Simulation summary

Task: estimate the rev-vdW-DF2 result for the neutral V_Se defect (next to 3 Pb and 3 Sn) in PbSnZnSe3 in P3m1 (24 atoms/cell).
Answer: density of states within about 0.4 eV of the Fermi level 0.195 states/eV per atom

Q: What does DFT-PBEsol give for ordered Si0.5Ge0.25Sn0.25 in P3m1 (remark: doubtful)?
A: The density of states within about 0.4 eV of the Fermi level is 0.093 states/eV per atom.

Q: What does DFT-PBE give for HfMoN2 in P-6m2?
A: The density of states within about 0.4 eV of the Fermi level is 0.552 states/eV per atom.

Task: estimate the DFT-PBE result for a sheet of TiW2Se3Te3 (remark: doubtful).
Answer: density of states within about 0.4 eV of the Fermi level 0.662 states/eV per atom

Task: estimate the DFT-PBEsol result for monoclinic Nb6C5 in C2/m.
Answer: density of states within about 0.4 eV of the Fermi level 0.344 states/eV per atom

Task: estimate the DFT-PBEsol result for Re2MoO9 in Cmmm.
Answer: density of states within about 0.4 eV of the Fermi level 0.305 states/eV per atom

Task: estimate the DFT-PBEsol result for the Co_Fe defect in NaFeAs in P4/nmm (on 1 of 8 sublattice sites).
Answer: density of states within about 0.4 eV of the Fermi level 0.512 states/eV per atom

Task: estimate the DFT-PBE result for TaNb2N3 in Amm2.
Answer: density of states within about 0.4 eV of the Fermi level 0.104 states/eV per atom

Task: estimate the DFT-PBE result for the neutral V_Si defect (next to 2 Mo, 4 Si and 2 Ti) in Ti3MoSi8 in Imm2 (36 atoms/cell).
Answer: density of states within about 0.4 eV of the Fermi level 0.359 states/eV per atom

Q: What does vdW-DF2 give for Zr substituting for Hf in Ti2HfCN2 in P3m1 (1 in 4)?
A: The density of states within about 0.4 eV of the Fermi level is 0.379 states/eV per atom.

Task: estimate the GFN1-xTB (tight binding) result for the Sb_Mo defect in NbMoS2Se2 in P3m1 (on 1 of 4 sublattice sites) (remark: doubtful: it relaxed to a cell whose proportions differ from the given one's by over 8%).
Answer: density of states within about 0.4 eV of the Fermi level 0.725 states/eV per atom

Task: estimate the vdW-DF result for the Ti_Hf defect in ordered Hf0.5Zr0.5SeTe in P-3m1 (on 1 of 4 sublattice sites) (remark: doubtful).
Answer: density of states within about 0.4 eV of the Fermi level 0.283 states/eV per atom

Task: estimate the DFT-PBE result for the Pt_Ni defect in fcc Ni (on 1 of 27 sublattice sites).
Answer: density of states within about 0.4 eV of the Fermi level 1.513 states/eV per atom, spin polarisation near the Fermi level -70.88 %, net spin moment of the cell 17.87 μB and largest spin moment on one atom 0.735 μB

Task: estimate the DFT (r2SCAN) result for the neutral O_i defect in Mo3CrN4 in P-3m1 (32 atoms/cell).
Answer: density of states within about 0.4 eV of the Fermi level 0.389 states/eV per atom, spin polarisation near the Fermi level 5.82 %, net spin moment of the cell 6.036 μB and largest spin moment on one atom 2.248 μB

Task: estimate the DFT (LDA) result for Ti3Ta3Al2C4 in P-3m1.
Answer: density of states within about 0.4 eV of the Fermi level 0.295 states/eV per atom

Task: estimate the DFT (r2SCAN) result for 211 MAX phase Nb2AlC.
Answer: density of states within about 0.4 eV of the Fermi level 0.338 states/eV per atom

Q: What does rVV10 give for the I_Te defect (site 3 of 4) in WV3S4Te4 in P3m1 (25% I doping)?
A: The density of states within about 0.4 eV of the Fermi level is 0.458 states/eV per atom, the spin polarisation near the Fermi level is -20.41 %, the net spin moment of the cell is 1.734 μB and the largest spin moment on one atom is 0.784 μB.

Q: What does r²SCAN+rVV10 give for ordered ZnSe0.75S0.25 in Pm-3m?
A: The density of states within about 0.4 eV of the Fermi level is 0.274 states/eV per atom.

Q: What does DFT-PBEsol give for Hf2CN in R-3m?
A: The density of states within about 0.4 eV of the Fermi level is 0.233 states/eV per atom.

Q: What does DFT (LDA) give for the neutral V_Sb defect in AuCdSb in F-43m (24 atoms/cell)?
A: The density of states within about 0.4 eV of the Fermi level is 0.339 states/eV per atom.

Q: What does DFT-PBEsol give for the Al_Ga defect in Li2AuGa in F-43m (on 1 of 8 sublattice sites)?
A: The density of states within about 0.4 eV of the Fermi level is 0.304 states/eV per atom.

Q: What does DFT (r2SCAN) give for ordered Hf2.5Zr0.5Al0.5Ga0.5N in Cm?
A: The density of states within about 0.4 eV of the Fermi level is 0.452 states/eV per atom.

Task: estimate the DFT (r2SCAN) result for the neutral V_Hf defect (next to 3 C and 3 N) in Hf4CN3 in R-3m (32 atoms/cell).
Answer: density of states within about 0.4 eV of the Fermi level 0.226 states/eV per atom

Q: What does r²SCAN+rVV10 give for the neutral P_Tl defect in TlAuP2 in R3m (28 atoms/cell)?
A: The density of states within about 0.4 eV of the Fermi level is 0.472 states/eV per atom.